F-for-O substitution in amorphous In-Ga oxide with 1 In to every 2 Ga, charge -1, as a fluoride ion, with two electrons trapped near it, with F bonded to Ga at 1.85 Å, In at 2.36 Å
functional: DFT-r2SCAN
remark: a learned potential made the glass
highest harmonic wavenumber of the defect's atoms, with the host held: 462 cm-1
Bader charge of that F: -0.79 e

interstitial F in amorphous InGaZnO4 of low density (4.75 g/cm³), charge -1, as a fluoride ion, with F bonded to Zn at 1.95 Å, In at 2.25 Å
functional: DFT-r2SCAN
remark: a learned potential made the glass
highest harmonic wavenumber of the defect's atoms, with the host held: 376 cm-1
Bader charge of that F: -0.78 e

F-for-O substitution in amorphous In-Zn oxide with 1 In to every 1 Zn, charge -1, as a fluoride ion, with two electrons trapped near it, with F bonded to Zn at 2.15 Å, In at 2.16 Å, In at 2.26 Å
functional: DFT-r2SCAN
remark: a learned potential made the glass; in a larger cell the conduction band may take its electrons
highest harmonic wavenumber of the defect's atoms, with the host held: 393 cm-1
Bader charge of that F: -0.82 e

a-In-Ga-O (In:Ga = 1:5) containing an F_i defect, charge: -1, species: fluoride, F neighbors: Ga 1.93 Å, Ga 1.99 Å
functional: DFT-r2SCAN
remark: a learned potential made the glass
highest harmonic wavenumber of the defect's atoms, with the host held: 406 cm-1
Bader charge of that F: -0.79 e

N on O's site in amorphous In-Ga-Zn oxide (In:Ga:Zn = 2:1:1), charge -1, as a nitride ion, with N bonded to In at 2.09 Å, In at 2.11 Å, In at 2.14 Å, In at 2.28 Å
functional: DFT-r2SCAN
remark: a learned potential made the glass
highest harmonic wavenumber of the defect's atoms, with the host held: 647 cm-1
Bader charge of that N: -1.51 e

interstitial Cl in amorphous In-Ga-Zn oxide (In:Ga:Zn = 4:1:1), charge -1, as a chloride ion, with Cl bonded to In at 2.61 Å, In at 2.65 Å, In at 2.91 Å, In at 2.92 Å
functional: DFT-r2SCAN
remark: a learned potential made the glass
highest harmonic wavenumber of the defect's atoms, with the host held: 268 cm-1
Bader charge of that Cl: -0.69 e

interstitial F in amorphous In-Ga-Zn oxide (In:Ga:Zn = 1:2:1), charge -1, as a fluoride ion, with F bonded to Ga at 2.10 Å, In at 2.23 Å, In at 2.26 Å
functional: DFT-r2SCAN
remark: a learned potential made the glass
highest harmonic wavenumber of the defect's atoms, with the host held: 406 cm-1
Bader charge of that F: -0.81 e

F on O's site in amorphous In-Ga-Zn oxide (In:Ga:Zn = 1:1:2), charge +1, as a fluoride ion, with F bonded to Zn at 2.07 Å, In at 2.19 Å, Zn at 2.29 Å
functional: DFT-r2SCAN
remark: a learned potential made the glass
highest harmonic wavenumber of the defect's atoms, with the host held: 319 cm-1
Bader charge of that F: -0.79 e

O interstitial in amorphous In-Ga-Zn-O (In:Ga:Zn = 2:3:1), charge -2, as an oxide ion, with O bonded to Zn at 1.96 Å, In at 2.11 Å, In at 2.26 Å, In at 2.34 Å
functional: DFT-r2SCAN
remark: a learned potential made the glass
highest harmonic wavenumber of the defect's atoms, with the host held: 520 cm-1
Bader charge of that O: -1.28 e

N on O's site in amorphous In-Ga-Zn oxide (In:Ga:Zn = 2:1:3), charge -1, as a nitride ion, with N bonded to Ga at 1.89 Å, Zn at 1.94 Å, Ga at 1.97 Å, In at 2.25 Å
functional: DFT-r2SCAN
remark: a learned potential made the glass
highest harmonic wavenumber of the defect's atoms, with the host held: 620 cm-1
Bader charge of that N: -1.60 e

F-for-O substitution in amorphous In-Ga oxide with 2 In to every 1 Ga, charge state +1, fluoride ion, bond lengths F–Ga 1.93 Å and F–In 2.35 Å
functional: DFT-r2SCAN
remark: a learned potential made the glass
highest harmonic wavenumber of the defect's atoms, with the host held: 359 cm-1
Bader charge of that F: -0.79 e

interstitial F in amorphous In-Ga-Zn oxide (In:Ga:Zn = 1:3:2), charge -1, as a fluoride ion, with F bonded to Zn at 2.04 Å, Ga at 2.20 Å, In at 2.51 Å
functional: DFT-r2SCAN
remark: a learned potential made the glass
highest harmonic wavenumber of the defect's atoms, with the host held: 312 cm-1
Bader charge of that F: -0.81 e

a-Ga-Zn-O (Ga:Zn = 1:5) containing an O_i defect, charge -2, as an oxide ion, with O bonded to Zn at 1.90 Å, Zn at 1.97 Å, Zn at 1.99 Å
functional: DFT-r2SCAN
remark: a learned potential made the glass
highest harmonic wavenumber of the defect's atoms, with the host held: 565 cm-1
Bader charge of that O: -1.29 e

a-In-Ga-O (In:Ga = 1:1) containing an O_i defect, charge -2, as an oxide ion, with O bonded to Ga at 2.09 Å, In at 2.16 Å, In at 2.23 Å, In at 2.41 Å
functional: DFT-r2SCAN
remark: a learned potential made the glass
highest harmonic wavenumber of the defect's atoms, with the host held: 486 cm-1
Bader charge of that O: -1.29 e

Cl_O in amorphous In-Ga-Zn-O (In:Ga:Zn = 1:4:1), charge +1, as a chloride ion, with Cl bonded to Ga at 2.34 Å, Ga at 2.49 Å, In at 2.73 Å
functional: DFT-r2SCAN
remark: a learned potential made the glass
highest harmonic wavenumber of the defect's atoms, with the host held: 290 cm-1
Bader charge of that Cl: -0.67 e

a-In-Zn-O (In:Zn = 1:5) containing an F_i defect, fluorine incorporated as fluoride, binding three zinc atoms at 1.95, 2.04 and 2.10 Å, defect charge -1
functional: DFT-r2SCAN
remark: a learned potential made the glass
highest harmonic wavenumber of the defect's atoms, with the host held: 431 cm-1
Bader charge of that F: -0.80 e

water interstitial (H2O or 2 OH) in amorphous In-Ga-Zn oxide of atomic ratio In:Ga:Zn = 5:1:3, charge 0, as two hydroxyls, with O bonded to In at 2.15 Å, In at 2.31 Å, and O bonded to Zn at 2.25 Å, In at 2.35 Å, In at 2.42 Å
functional: DFT-r2SCAN
remark: a learned potential made the glass
highest harmonic wavenumber of the defect's atoms, with the host held: 3703 cm-1
mean Bader charge of that O: -1.27 e

Cl interstitial in amorphous In-Ga-Zn-O (In:Ga:Zn = 5:1:6), charge -1, as a chloride ion, with Cl bonded to Zn at 2.33 Å, Zn at 2.47 Å, Zn at 2.65 Å
functional: DFT-r2SCAN
remark: a learned potential made the glass
highest harmonic wavenumber of the defect's atoms, with the host held: 288 cm-1
Bader charge of that Cl: -0.69 e

a-Ga-Zn-O (Ga:Zn = 2:1) containing an F_i defect, charge: -1, species: fluoride, F neighbors: Ga 1.93 Å, Ga 1.99 Å
functional: DFT-r2SCAN
remark: a learned potential made the glass
highest harmonic wavenumber of the defect's atoms, with the host held: 417 cm-1
Bader charge of that F: -0.79 e

one added water molecule (whole or as two hydroxyls) in amorphous Ga2O3, charge 0, as two hydroxyls, with O bonded to Ga at 1.93 Å, Ga at 2.07 Å, Ga at 2.23 Å, and O bonded to Ga at 1.98 Å, Ga at 2.05 Å
functional: DFT-r2SCAN
remark: a learned potential made the glass
highest harmonic wavenumber of the defect's atoms, with the host held: 3792 cm-1
mean Bader charge of that O: -1.27 e

F interstitial in amorphous In-Ga-Zn-O (In:Ga:Zn = 3:1:2), fluorine incorporated as fluoride, binding three indium atoms at 2.09, 2.30 and 2.56 Å, defect charge -1
functional: DFT-r2SCAN
remark: a learned potential made the glass
highest harmonic wavenumber of the defect's atoms, with the host held: 437 cm-1
Bader charge of that F: -0.80 e

N-for-O substitution in amorphous Ga-Zn oxide with 1 Ga to every 1 Zn, charge -1, as a nitride ion, with N bonded to Ga at 1.80 Å, Ga at 1.81 Å, Zn at 1.88 Å
functional: DFT-r2SCAN
remark: a learned potential made the glass
highest harmonic wavenumber of the defect's atoms, with the host held: 814 cm-1
Bader charge of that N: -1.59 e

F_O in amorphous In-Ga-Zn-O (In:Ga:Zn = 1:3:6), charge -1, as a fluoride ion, with two electrons trapped near it, with F bonded to Ga at 1.88 Å, Zn at 2.14 Å, Zn at 2.15 Å
functional: DFT-r2SCAN
remark: a learned potential made the glass; in a larger cell the conduction band may take its electrons
highest harmonic wavenumber of the defect's atoms, with the host held: 498 cm-1
Bader charge of that F: -0.80 e

F on O's site in amorphous In-Ga-Zn oxide (In:Ga:Zn = 4:2:3), charge -1, as a fluoride ion, with two electrons trapped near it, with F bonded to In at 2.07 Å, In at 2.21 Å, In at 2.26 Å
functional: DFT-r2SCAN
remark: a learned potential made the glass; in a larger cell the conduction band may take its electrons
highest harmonic wavenumber of the defect's atoms, with the host held: 472 cm-1
Bader charge of that F: -0.81 e

F on O's site in amorphous In-Ga-Zn oxide (In:Ga:Zn = 10:1:1), charge +1, as a fluoride ion, with F bonded to Ga at 1.87 Å, Zn at 2.08 Å
functional: DFT-r2SCAN
remark: a learned potential made the glass
highest harmonic wavenumber of the defect's atoms, with the host held: 468 cm-1
Bader charge of that F: -0.79 e

F_O in amorphous In-Ga-Zn-O (In:Ga:Zn = 3:2:1), charge +1, as a fluoride ion, with F bonded to In at 2.18 Å, In at 2.20 Å, Ga at 2.24 Å
functional: DFT-r2SCAN
remark: a learned potential made the glass
highest harmonic wavenumber of the defect's atoms, with the host held: 362 cm-1
Bader charge of that F: -0.80 e

F on O's site in amorphous Ga-Zn oxide (Ga:Zn = 1:2), charge -1, as a fluoride ion, with two electrons trapped near it, with F bonded to Zn at 2.02 Å, Zn at 2.05 Å, Zn at 2.29 Å
functional: DFT-r2SCAN
remark: a learned potential made the glass; in a larger cell the conduction band may take its electrons
highest harmonic wavenumber of the defect's atoms, with the host held: 340 cm-1
Bader charge of that F: -0.80 e

F on O's site in amorphous In-Ga-Zn oxide (In:Ga:Zn = 1:1:4), charge +1, as a fluoride ion, with F bonded to Zn at 2.04 Å, Zn at 2.09 Å, In at 2.22 Å
functional: DFT-r2SCAN
remark: a learned potential made the glass
highest harmonic wavenumber of the defect's atoms, with the host held: 378 cm-1
Bader charge of that F: -0.80 e